{"compound": "B1-SrO/B1-BaO (111) superlattice", "system": "period of 3 + 1 cation planes, relaxed to zero stress, R-3m, pseudocubic frame with a ≤ b ≤ c, mechanically clamped single-domain response at 0 K", "method": "DFT-PBEsol", "remark": "not checked against measurements", "smallest principal component of the static permittivity tensor": 25.6, "intermediate principal static relative permittivity": 27.8, "largest principal static dielectric constant": 27.8}
{"compound": "SrTiO3-based perovskite alloy with 6 Ba on the Sr sublattice and 6 Hf on the Ti sublattice per 8 formula units", "system": "one SQS configuration, stress-free cell, SG Cm, axes ordered a ≤ b ≤ c (pseudocubic), single domain, 0 K, fixed strain", "method": "DFT (LDA)", "remark": "the same calculation in r2SCAN+rVV10 missed its lab check; the cell is polar, so this may be a frozen ferroelectric's response; omits the quantum motion that keeps real SrTiO3 non-polar", "smallest principal component of the static permittivity tensor": 37.3, "intermediate principal static relative permittivity": 52.7, "largest principal static dielectric constant": 60.3}
{"compound": "Ti-site co-substituted CaTiO3 perovskite (1 In + 1 Nb, 8-f.u. cell)", "system": "0 K clamped monodomain response, lowest-energy atomic arrangement found, zero-stress geometry in P1, axes apc ≤ bpc ≤ cpc", "method": "DFT (LDA)", "remark": "the same calculation in r2SCAN+rVV10 missed its lab check; the cell is polar, so this may be a frozen ferroelectric's response; r2SCAN+rVV10 overestimates undoped CaTiO3's permittivity", "smallest principal component of the static permittivity tensor": 89.5, "intermediate principal static relative permittivity": 152, "largest principal static dielectric constant": 243}
{"compound": "rutile TiO2 with 1 Ga for Ti and 1 Sb for Ti in 16 formula units", "system": "lowest arrangement found, stress-free, space group Fmm2, the ideal rutile cell's axes a ≤ b, single domain at 0 K and fixed strain", "method": "DFT (LDA)", "remark": "the same calculation in r2SCAN+rVV10 missed its lab check; functionals disagree over twofold along one direction; the cell is polar, so this may be a frozen ferroelectric's response; undoped rutile TiO2 comes out much too soft", "smallest principal component of the static permittivity tensor": 167, "intermediate principal static relative permittivity": 186, "largest principal static dielectric constant": 266}
{"compound": "Ti-site co-substituted BaTiO3 perovskite (1 Sc + 1 Nb, 8-f.u. cell)", "system": "lowest-energy configuration found, relaxed at zero stress, space group Cm, pseudocubic axes a ≤ b ≤ c, single domain, clamped, 0 K", "method": "r²SCAN+rVV10 with PBEsol's Born charges and ε∞", "remark": "this method missed its lab check; the cell is polar, so this may be a frozen ferroelectric's response", "smallest principal component of the static permittivity tensor": 28.8, "intermediate principal static relative permittivity": 66.8, "largest principal static dielectric constant": 82.6}
{"compound": "perovskite-phase SrZrO3 with Sn occupying 2 of the Zr sites in 8 formula units", "system": "one special quasirandom structure, stress-free geometry, space group P21/m, pseudocubic a ≤ b ≤ c, mechanically clamped single domain at 0 K", "method": "r²SCAN+rVV10 with PBEsol's Born charges and ε∞", "remark": "this method missed its lab check", "smallest principal component of the static permittivity tensor": 24.6, "intermediate principal static relative permittivity": 28.5, "largest principal static dielectric constant": 30.1}
{"compound": "Ga/V co-substituted anatase TiO2 with 1 Ga and 1 V on the Ti sublattice per 16 f.u.", "system": "space group P1, lowest-energy configuration sampled, fully relaxed at zero pressure, a ≤ b in the parent anatase frame, single domain, strain held fixed, 0 K", "method": "r²SCAN+rVV10 with PBEsol's Born charges and ε∞", "remark": "this method missed its lab check; the cell is polar, so this may be a frozen ferroelectric's response", "smallest principal component of the static permittivity tensor": 28.8, "intermediate principal static relative permittivity": 47.7, "largest principal static dielectric constant": 55.8}
{"compound": "perovskite SrZrO3 with 1 Al for Zr and 1 Ta for Zr in 8 formula units", "system": "lowest arrangement found, stress-free, space group P-1, pseudocubic axes a ≤ b ≤ c, single domain at 0 K and fixed strain", "method": "r²SCAN+rVV10 with PBEsol's Born charges and ε∞", "remark": "this method missed its lab check", "smallest principal component of the static permittivity tensor": 31.1, "intermediate principal static relative permittivity": 34.5, "largest principal static dielectric constant": 63.7}
{"compound": "SrZrO3 perovskite with 2 Ga on Zr sites and 1 oxygen vacancy per 8 f.u.", "system": "lowest-energy configuration found, zero stress, Amm2, pseudocubic axes a ≤ b ≤ c, single domain at 0 K, clamped strain", "method": "DFT (LDA)", "remark": "the same calculation in r2SCAN+rVV10 missed its lab check; the cell is polar, so this may be a frozen ferroelectric's response; its symmetry isn't settled", "smallest principal component of the static permittivity tensor": 22.8, "intermediate principal static relative permittivity": 32.9, "lower bound on the highest principal static permittivity": 40}
{"compound": "perovskite SrZrO3 with 1 Sc for Zr and 1 Nb for Zr in 8 formula units", "system": "lowest arrangement found, stress-free, space group P-1, pseudocubic axes a ≤ b ≤ c, single domain at 0 K and fixed strain", "method": "DFT-PBEsol", "remark": "the same calculation in r2SCAN+rVV10 missed its lab check; its force constants are noisier than usual", "smallest principal component of the static permittivity tensor": 39.6, "intermediate principal static relative permittivity": 43.1, "largest principal static dielectric constant": 47.9}
{"compound": "perovskite-type SrTiO3/SrZrO3 superlattice with (110) interfaces", "system": "1 + 3 cation monolayers per repeat, unstressed cell, P21, pseudocubic axes (a ≤ b), single domain, 0 K, clamped (fixed strain)", "method": "DFT-PBEsol", "remark": "not checked against measurements; the cell is polar, so this may be a frozen ferroelectric's response; omits the quantum motion that keeps real SrTiO3 non-polar", "smallest principal component of the static permittivity tensor": 33.4, "intermediate principal static relative permittivity": 42.9, "largest principal static dielectric constant": 48.9}
{"compound": "SrZrO3 perovskite with 2 Ta on Zr sites and 1 strontium vacancy per 8 f.u.", "system": "0 K clamped monodomain response, lowest-energy atomic arrangement found, zero-stress geometry in P1, axes apc ≤ bpc ≤ cpc", "method": "DFT-PBEsol", "remark": "the same calculation in r2SCAN+rVV10 missed its lab check; the cell is polar, so this may be a frozen ferroelectric's response", "smallest principal component of the static permittivity tensor": 39.6, "intermediate principal static relative permittivity": 47.5, "largest principal static dielectric constant": 50.3}
{"compound": "perovskite SrTiO3 with 2 Ba for Sr and 2 Zr for Ti in 8 formula units", "system": "one quasi-random cell, stress-free, space group Cc, pseudocubic axes a ≤ b ≤ c, single domain at 0 K and fixed strain", "method": "DFT-PBEsol", "remark": "the same calculation in r2SCAN+rVV10 missed its lab check; the cell is polar, so this may be a frozen ferroelectric's response; omits the quantum motion that keeps real SrTiO3 non-polar", "smallest principal component of the static permittivity tensor": 41.1, "intermediate principal static relative permittivity": 79.3, "largest principal static dielectric constant": 82.6}
{"compound": "perovskite-phase BaZrO3 with Ce occupying 1 of the Zr sites in 8 formula units", "system": "R-3 symmetry, cell clamped at its zero-stress size and shape, pseudocubic a ≤ b ≤ c, single domain, T = 0 K", "method": "r²SCAN+rVV10 with PBEsol's Born charges and ε∞", "remark": "this method missed its lab check", "smallest principal component of the static permittivity tensor": 44.3, "intermediate principal static relative permittivity": 44.3, "largest principal static dielectric constant": 54.6}
{"compound": "TiO2:Sb,Li (rutile, 3 Sb_Ti + 1 Li_Ti in 16 f.u.)", "system": "lowest-energy configuration found, relaxed to zero stress, space group C2, ideal rutile axes with a ≤ b, single domain at 0 K and constant strain", "method": "DFT (LDA)", "remark": "the same calculation in r2SCAN+rVV10 missed its lab check; the rutile cell can't hold a distortion that may lower it; functionals disagree over twofold along one direction; undoped rutile TiO2 comes out much too soft", "smallest principal component of the static permittivity tensor": 59.1, "intermediate principal static relative permittivity": 84.2, "largest principal static dielectric constant": 124}
{"compound": "rock-salt SrO with 2 Mg for Sr in 16 formula units", "system": "one quasi-random cell, stress-free, space group Cm, pseudocubic axes a ≤ b ≤ c, single domain at 0 K and fixed strain", "method": "DFT-PBEsol", "remark": "the same calculation in r2SCAN+rVV10 missed its lab check; a very soft mode makes the permittivity uncertain along one axis; the cell is polar, so this may be a frozen ferroelectric's response", "smallest principal component of the static permittivity tensor": 18.9, "intermediate principal static relative permittivity": 20.1, "largest principal static dielectric constant": 67.1}